When CH2 on Co/Si-terminated CoSi(100) with 15.4 preadsorbed Si atoms per nm² (1.17 nm² cell) is calculated with rev-vdW-DF2, the minimum adsorbate–surface C–Si distance is 1.91 Å and the length of the C–H bond in the adsorbed state is 1.10 Å.
We ran ωB97M-V//r2SCAN+rVV10 on MeSO3H adsorbed on bare α-MoO3(010) (coverage 0.77 per nm², intact) (remark: not checked against measurements) and found that its adsorption energy (negative if bound) is -0.60 eV.
We ran TASK on H interstitial near the amorphous HfO2/amorphous InGa3Zn2O8 interface (0.9 Å into the amorphous InGa3Zn2O8 from interface 1, bonded to 1 O at charge +1, bonded to 1 O at charge -1) (remark: one site in one model; one charge is only metastable; includes a wider rearrangement of the stack; the H stays a proton, with its electrons on the stack's own atoms; the same calculation in HSE06 missed its lab check) and found that its (+1/0) charge transition level above the VBM of amorphous InGa3Zn2O8 is 4.39 eV.
When the carbon interstitial (C_i) in the vicinity of the SiO2–4H-SiC(1-100) interface (0.1 Å into the amorphous SiO2 from interface 1, bonded to 1 C + 1 O + 1 Si at charge +2, bonded to 1 C + 3 Si at charge -2, Fermi level at the VBM of 4H-SiC, against graphite) is calculated with HISS (remark: one site in one model; includes a wider rearrangement of the stack; not checked against measurements), the defect formation energy in charge state 0 is 3.60 eV.
When a layer of Mo(ads) on Si-terminated hex-MoSi2(10-11) (1.07 nm² cell) is calculated with rev-vdW-DF2 (remark: lies above a mixture of thinner and denser layers in rev-vdW-DF2), the work function Φ at 16.9 nm⁻² is 4.28 eV, the average Bader charge per adsorbate at a coverage of 16.9 nm⁻² is 0.05 e, the work function Φ at 17.8 nm⁻² is 4.30 eV and the average Bader charge per adsorbate at a coverage of 17.8 nm⁻² is 0.05 e.
We ran r2SCAN+rVV10 on a shorted capacitor of polar (Pca21) Hf0.5Zr0.5O2 (111) between W-ended WN(0001) electrodes (6 cation planes thick, ordered alloy, NiAs-type WN strained to fit the film, abrupt single-domain model, polarization counted from cubic fluorite) (remark: not checked against measurements) and found that its internal electric field along the film normal (positive along the polarization) is 4.3 MV/cm.
When an added In atom in a-SiBCN (8% H) (charge +1, Fermi level at mid-gap, mean over cells' lowest sites) is calculated with HSE06 on r2SCAN geometries (remark: not checked against measurements; the glass is a bond-switching model; the guest binds to a flaw of the glass in some cells; the glass settled further in some cells), the solution energy with a gas-phase In atom as reference is -1.92 eV.
When Zr9Pt11 (I4/m, no. 87) (r2SCAN structure) is calculated with LAK, the average Fermi velocity is 2.99 ×10⁵ m/s.
We ran r2SCAN + defect scattering theory on Ni_Si in Ni3Si (Pm-3m, no. 221) (remark: not checked against measurements; it's magnetic in only some functionals) and found that its specific residual resistivity (dilute limit) is 61.1 μΩ cm per at.%.
We ran transition-state theory on r2SCAN+rVV10 on one NH3 molecule in hydrogenated a-SiCN containing 21 atom % H (Si46N32C26H28 supercell) (at one cell's bottleneck, in a ring of 9 Si, 3 C and 6 N atoms, centred 1.9 Å from the nearest atom of the undisturbed glass, closest contact H to H 1.66 Å) (remark: not checked against measurements; the glass is a bond-switching model; for the intact gas, which may also react with the glass; uncertain by an order of magnitude or more; a real film may be far more permeable) and found that its base-10 logarithm of the gas permeability of that cell in mol/(m·s·Pa) at 200 °C in the dilute limit is -30.1 and its base-10 logarithm of the gas permeability of that cell in mol/(m·s·Pa) at 400 °C in the dilute limit is -25.8.
We ran r2SCAN+rVV10//rev-vdW-DF2 on CH3NH* → CH3N* + H* on Cu(111) (remark: not checked against measurements) and found that its ΔE_rxn (species adsorbed separately) is 0.22 eV.
We ran ωB97M-V//ωB97X-D3(BJ) on gaseous HOCl (name: hypochlorous acid) and found that its Cl(3p) character of the hole left by vertical ionisation is 57 %, its O(2p) character of the hole left by vertical ionisation is 42 % and its rms radius of the orbital vacated by ionization without geometry relaxation is 1.3 Å.
When H2 adsorbed on a full inhibitor layer of (dimethylamino)trimethylsilane (bound by SiMe3(NMe2) + H* → SiC3H9* + C2H7N; 2.7 per nm²) on amorphous Al2O3 with 7.2 OH per nm² (1.11 nm² cell) is calculated with transition-state theory on rev-vdW-DF2//r2SCAN+rVV10 (remark: r2SCAN+rVV10 missed its lab check on layers' densities and losses; one patch of a glass that a learned potential made; the slab has a lower form), the activation energy for molecular desorption from the Arrhenius equation at 250 °C is 0.03 eV, the decadic logarithm of the molecular desorption rate constant in s⁻¹ at 150 °C is 12.2, the decadic logarithm of the molecular desorption rate constant in s⁻¹ at 250 °C is 12.3, the decadic logarithm of the molecular desorption rate constant in s⁻¹ at 350 °C is 12.3 and the decadic logarithm of the molecular desorption rate constant in s⁻¹ at 450 °C is 12.3.
When an O atom (bonded to 2 In, 1 Ga and 1 Zn; 3.13 Å from the defect) at an O vacancy holding one H (charge +1; as H on metal; the missing O was bonded to 2 In and 1 Zn; nearest metals In at 1.9 Å, In at 2.0 Å, In at 3.2 Å, Zn at 3.4 Å and In at 3.4 Å) in amorphous InGaZnO4 of low density (5.53 g/cm³) is calculated with r²SCAN (remark: such values missed their lab check; a learned potential made the glass; includes a lasting rearrangement of the glass), the ¹⁷O C_Q is -2.81 MHz and the EFG tensor asymmetry is 0.37.
We ran PBE0-D3(BJ)/SMD//B3LYP-D4 with 12 explicit outer waters on the acid dissociation [Mo(OH)3(H2O)3]⁺ ⇌ [Mo(OH)4(H2O)2] + H⁺ in water (remark: the same calculation in ωB97M-V/SMD missed its lab check; the method's mean absolute error on like measurements is 2.2 log units) and found that its acid ionization constant (pK_a) at 25 °C is 5.2.
When Mn_3 on bare Ge(100)-p(2×2) with tilted (buckled) dimers (lowest form found, including any reaction with the surface) is calculated with r2SCAN+rVV10 (remark: this method missed its lab check; may include a change of the surface itself; an atom lies within the surface; it reacts with the surface, and a lower structure may well be missing), the E_b/n relative to isolated gas-phase atoms (positive = bound) is 2.95 eV.
When the reaction Ir(EtCp)(chd)* + O* → Ir(cyclo[CH2CHCHCHCHCH])(EtCp)* + OH* on Ir(111) (chd: 1,3-cyclohexadiene) is calculated with RPBE//rev-vdW-DF2, the E_act vs. separately adsorbed reactants is 0.86 eV.
When the fifth transition state in the aqueous cleavage of the Si-N bond of Si(NH2)2F-NHSiH3 (a cluster model of silicon nitride) by HF with H3PO4 (3 further explicit waters, etchant at 1 mol/L, its parts already together, associative path; at this point: Si-N breaks) is calculated with ωB97M-V/SMD//B3LYP-D4, the WBI(Si–N_leaving) is 0.07, the IAO atomic charge at the Si centre is 1.94 e and the leaving N atom charge (IAO) is -1.02 e.
When migration of the Li interstitial in cubic diamond (C) (path: the lowest for long-range travel, charge +1) is calculated with GGA-PBEsol (remark: the same calculation in r2SCAN missed its lab check), the migration volume ΔV_m = ∂E_m/∂P is 1.3 Å^3, the dE_m/dε for in-plane biaxial strain, (001) plane (ε > 0 in tension) is -62 meV/%, the smallest signed change in migration barrier per unit tensile strain over all orientations, uniaxial stress along [110] is -93 meV/% and the maximum strain derivative of the migration barrier over orientations, uniaxial stress along [110] (tensile strain positive) is 31 meV/%.
When RhCl(PF3) adsorbed on Si-terminated MnP-type RhSi(011) (axes b < a < c) is calculated with rev-vdW-DF2, the net atoms-in-molecules (AIM) charge of the adsorbate is -0.77 e, the ΔΦ upon adsorption (1 adsorbate per 1.58 nm²) is 0.38 eV and the highest unscaled harmonic adsorbate frequency ω_max is 821 cm⁻¹.
When a free-standing (001) film of 6 cation layers cut from tetragonal (P42/nmc) HfO2 (indexed on a 3.6 × 3.6 × 5.2 Å cell, with 1 HF taken up on each face per 25 Å² cell) is calculated with r2SCAN+rVV10 (remark: not checked against measurements; the film left that phase as it relaxed, and what it became depends on the search; sensitive to the arrangement of H), the eff. coordination no., cation layer 1 from the higher-vacuum-level side is 6.1, the eff. coordination no., cation layer 2 from the higher-vacuum-level side is 6.6, the eff. coordination no., cation layer 3 from the higher-vacuum-level side is 6.7, the eff. coordination no., cation layer 4 from the higher-vacuum-level side is 6.6, the eff. coordination no., cation layer 5 from the higher-vacuum-level side is 6.6 and the eff. coordination no., cation layer 6 from the higher-vacuum-level side is 6.0.
When the reaction SiH3Cl* → SiH3* + Cl* on Si-terminated C54-TiSi2(111) precovered with 8.8 Si per nm² (1.36 nm² cell) is calculated with RPBE//rev-vdW-DF2 (remark: the clean surface's value is doubtful), the TS energy shift, covered minus clean surface, gas-referenced is 0.36 eV.
When the gas-phase dissociative electron attachment e⁻ + Mo(allyl)3 → Mo(allyl)2⁻ + allyl is calculated with r2SCAN-D4//ωB97X-D3(BJ) (remark: not checked against measurements; a ground state's spin is unsure), the thermochemical threshold at 0 K is 1.70 eV.
We ran transition-state theory on rev-vdW-DF2//r2SCAN+rVV10 on the reaction O-H* + MoOCl4 → O-MoOCl3* + HCl at a full inhibitor layer of trimethoxy(propyl)silane (bound by Si(nPr)(OMe)3 + H* → SiC5H13O2* + CH4O; 2.8 per nm²) on a-SiO2 slab with 4.1 surface OH per nm² (1.45 nm² cell, gas at 10 Pa) (remark: not checked against measurements; one patch of a glass that a learned potential made; the slab has a lower form; with estimated vibrations) and found that its log10(k/s⁻¹) from the adsorbed state at 400 °C is -10.2.